{"formula": "AlH2Cl on the Al-terminated (10-11) surface of Ni2Al3", "xc": "detailed balance with unit sticking on RPBE//rev-vdW-DF2", "remark": "the same calculation in rev-vdW-DF2 missed its lab check on binding energies", "log10 of the desorption rate constant in s⁻¹ (200 °C)": -1.6, "log10 of the desorption rate constant in s⁻¹ (300 °C)": 1.6, "log10 of the desorption rate constant in s⁻¹ (400 °C)": 3.8}